Simulation summary

When the reaction O-H* + (O)2WCl3* → (O)3WCl2* + HCl (later ligand exchange; following O-H* + WCl5 → O-WCl4* + HCl and then O-H* + O-WCl4* → (O)2WCl3* + HCl; the grafted W is bonded to two O of the surface) on amorphous SiO2 with 4.1 OH groups per square nanometer (1.45 nm² cell) is calculated with rev-vdW-DF2//r²SCAN+rVV10 (remark: not checked against measurements; may be largely strain; one patch of a glass that a learned potential made), the reaction energy including product desorption is 1.12 eV, the energy of reaction to the adsorbed products (desorption not included) is 0.77 eV and the energy needed to release the adsorbed product into the gas phase is 0.35 eV.